First-principles data

- TiNb₂TaC₄ (space group No. 10), +3.6% [010] uniaxial strain: DFT-r2SCAN longest Ti bond length in the first coordination shell 2.236 Å, avg. transverse strain εT -0.798 %
- Ti₂Sn₂S₅Te₃ (space group No. 6), -1.2% (001) biaxial strain: PBE+D3(BJ) longest Ti bond length in the first coordination shell 2.477 Å, strain along the (001) plane normal 0.939 %
- bronze-phase TiO₂, -3% (001) biaxial strain: DFT-PBEsol longest Ti bond length in the first coordination shell 2.149 Å, strain along the (001) plane normal 2.969 %
- W₂Ti₂Si₃Ge (space group No. 25), -2% (010) biaxial strain: DFT-PBEsol longest Ti bond length in the first coordination shell 2.980 Å, strain along the (010) plane normal 1.495 %
- HfTi2IrSi4 (space group Pm), +3% biaxial strain in the (001) plane: DFT-PBEsol longest Ti bond length in the first coordination shell 2.787 Å, strain along the (001) plane normal -3.303 %
- Ti₂Nb₂MoN₅ (space group No. 8), +2.4% (001) biaxial strain: DFT-PBEsol longest Ti bond length in the first coordination shell 2.191 Å, strain along the (001) plane normal -1.794 %
- HfTi₂Si₃ (space group No. 65), at 8 GPa: DFT-PBEsol longest Ti bond length in the first coordination shell 2.775 Å, change in cell volume -5.221 %
- TiSiO₄ (space group No. 5), -1% (010) biaxial strain: DFT-PBEsol longest Ti bond length in the first coordination shell 1.823 Å, strain along the (010) plane normal -0.228 %
- HfTi3O8 (space group C222), -1% biaxial strain in the (001) plane: DFT-PBEsol longest Ti bond length in the first coordination shell 2.038 Å, strain along the (001) plane normal 1.150 %
- TiWSi₄ (space group No. 38), -2% [100] uniaxial strain: DFT-PBEsol longest Ti bond length in the first coordination shell 2.701 Å, avg. transverse strain εT 0.821 %
- BaCa₂Ti₃O₉ (space group No. 65), +1.5% (100) biaxial strain: DFT-PBEsol longest Ti bond length in the first coordination shell 1.977 Å, strain along the (100) plane normal -0.999 %
- ZrTiSi2 (space group Pmc21), +1% uniaxial strain along [001]: DFT-r2SCAN longest Ti bond length in the first coordination shell 2.836 Å, avg. transverse strain εT -0.263 %
- ZrTi3O8 (space group C222), -0.8% uniaxial strain along [001]: DFT-PBE longest Ti bond length in the first coordination shell 2.085 Å, avg. transverse strain εT 0.338 %
- Ti₂SiGe (space group No. 47), +1% (001) biaxial strain: DFT-PBE longest Ti bond length in the first coordination shell 2.912 Å, strain along the (001) plane normal -1.246 %
- TiSi (space group No. 65), -1% [001] uniaxial strain: DFT-PBEsol longest Ti bond length in the first coordination shell 2.783 Å, avg. transverse strain εT 0.360 %
- TaTi₃Si₄ (space group No. 47): DFT-PBEsol longest Ti bond length in the first coordination shell 2.892 Å